DFT results

compound  space group  method  result
Cu3BSe4  I-42m  DFT (r2SCAN)  crystallographic density D<sub>x</sub> 5.79 g/cm3; E<sub>hull</sub> (compound itself excluded from the hull) -12 meV/atom; cohesive energy (E<sub>coh</sub>) 3.72 eV per atom; Fermi-level density of states 0.58 per eV per atom
CaTlCsO<sub>3</sub>  C2/c, #15  DFT (r2SCAN)  crystallographic density D<sub>x</sub> 6.35 g/cm3; E<sub>hull</sub> (compound itself excluded from the hull) 7 meV/atom; cohesive energy (E<sub>coh</sub>) 4.01 eV per atom
orthorhombic Sr2Ge  Pnma  DFT (r2SCAN)  crystallographic density D<sub>x</sub> 4.08 g/cm3; E<sub>hull</sub> (compound itself excluded from the hull) -59 meV/atom; cohesive energy (E<sub>coh</sub>) 3.14 eV per atom
Ta<sub>2</sub>Te<sub>3</sub>  C2/m, #12  r2SCAN+rVV10  crystallographic density D<sub>x</sub> 9.34 g/cm3; E<sub>hull</sub> (compound itself excluded from the hull) -20 meV/atom; cohesive energy (E<sub>coh</sub>) 5.26 eV per atom; Fermi-level density of states 0.32 per eV per atom
CoMoB  Pnma, #62  DFT (r2SCAN)  crystallographic density D<sub>x</sub> 9.11 g/cm3; E<sub>hull</sub> (compound itself excluded from the hull) 5 meV/atom; cohesive energy (E<sub>coh</sub>) 5.90 eV per atom; Fermi-level density of states 0.26 per eV per atom
Sc4Se3S  Cmmm  DFT-PBEsol  crystallographic density D<sub>x</sub> 4.90 g/cm3; E<sub>hull</sub> (compound itself excluded from the hull) 43 meV/atom; Fermi-level density of states 0.50 per eV per atom
Pt<sub>8</sub>La<sub>2</sub>As  Amm2, #38  DFT (r2SCAN)  crystallographic density D<sub>x</sub> 15.17 g/cm3; E<sub>hull</sub> (compound itself excluded from the hull) -31 meV/atom; cohesive energy (E<sub>coh</sub>) 6.05 eV per atom; Fermi-level density of states 0.41 per eV per atom
Nb<sub>4</sub>ScC<sub>4</sub>  C2/m, #12  DFT (r2SCAN)  crystallographic density D<sub>x</sub> 6.84 g/cm3; E<sub>hull</sub> (compound itself excluded from the hull) 22 meV/atom; cohesive energy (E<sub>coh</sub>) 7.41 eV per atom; Fermi-level density of states 0.29 per eV per atom
Au<sub>4</sub>Ta  I4/mmm, #139  DFT (r2SCAN)  crystallographic density D<sub>x</sub> 18.42 g/cm3; E<sub>hull</sub> (compound itself excluded from the hull) -4 meV/atom; cohesive energy (E<sub>coh</sub>) 4.39 eV per atom; Fermi-level density of states 0.40 per eV per atom
Ti<sub>2</sub>AsTe<sub>2</sub>  R-3m, #166  DFT (r2SCAN)  crystallographic density D<sub>x</sub> 5.91 g/cm3; E<sub>hull</sub> (compound itself excluded from the hull) -3 meV/atom; cohesive energy (E<sub>coh</sub>) 4.28 eV per atom; Fermi-level density of states 0.45 per eV per atom
Pa<sub>3</sub>Ge  Pm-3m, #221  DFT (r2SCAN)  crystallographic density D<sub>x</sub> 14.19 g/cm3; E<sub>hull</sub> (compound itself excluded from the hull) 21 meV/atom; cohesive energy (E<sub>coh</sub>) 6.07 eV per atom; Fermi-level density of states 1.87 per eV per atom
Ir<sub>9</sub>La<sub>2</sub>B<sub>6</sub>  P6/mmm, #191  DFT (r2SCAN)  crystallographic density D<sub>x</sub> 14.29 g/cm3; E<sub>hull</sub> (compound itself excluded from the hull) -64 meV/atom; cohesive energy (E<sub>coh</sub>) 7.06 eV per atom; Fermi-level density of states 0.22 per eV per atom